HfZrAsP in P-3m1, (11-20) surface, 3.7 Å film by MACE-MPA-0 (machine-learned potential) (remark: doubtful) → surface energy σ 1.24 J/m2
BaAu2 in I41/amd, (100) surface, 8.9 Å film by PET-OMat-S (machine-learned potential) → surface energy σ 0.54 J/m2
Y4Pd2Ag (10-11) surface in R-3m, thickness t = 12.6 Å by DFT (r2SCAN) → surface energy σ 1.12 J/m2
Mo2GaC in R3m, (11-20) surface, 9.0 Å film by DFT (r2SCAN) → surface energy σ 2.35 J/m2
MgPb4S4Se in Imm2, (100) surface, 4.1 Å film by DFT (PBEsol) → surface energy σ 0.31 J/m2
Sr2MgSn (1 1 0) surface in Fm-3m, thickness t = 17.0 Å by DFT (PBEsol) → surface energy σ 0.57 J/m2
RhPtPd2Ga2 (1 1 0) surface in Pmc2_1, thickness t = 10.8 Å by hybrid DFT (HSE06) (remark: doubtful: it includes the strain energy of another functional's geometry) → surface energy σ 1.83 J/m2
CuFeSb (11-20) surface in R3m, thickness t = 6.1 Å by SOGGA (remark: doubtful: it includes the strain energy of another functional's geometry) → surface energy σ 1.08 J/m2
La3PdGa3Ge2 (10-10) surface in P-62m, thickness t = 12.5 Å by DFT (r2SCAN) → surface energy σ 0.84 J/m2
W2MoCrN4 (11-20) surface in P-6m2, thickness t = 4.2 Å by SevenNet-0 (machine-learned potential) → surface energy σ 1.40 J/m2
α-sodium alanate (1 0 1) surface, thickness t = 13.5 Å by DFT (PBEsol) → surface energy σ 0.25 J/m2
Ga2AlP2Sb in Cm, (010) surface, 8.0 Å film by DFT (PBEsol) → surface energy σ 0.72 J/m2
Ca3Ga4Al2 (0 1 0) surface in C2/m, thickness t = 4.4 Å by SevenNet-0 (machine-learned potential) → surface energy σ 0.67 J/m2
Mn2Ni4Zn3 in C2/m, (100) surface, 11.2 Å film by DFT (LDA) (remark: doubtful: it includes the strain energy of another functional's geometry) → surface energy σ 2.79 J/m2
TiNbMo in P3m1, (11-20) surface, 4.5 Å film by DFT (PBEsol) → surface energy σ 2.43 J/m2
Li3Ba2NbN4 in C2/c, (001) surface, 19.1 Å film by DFT (PBEsol) → surface energy σ 0.91 J/m2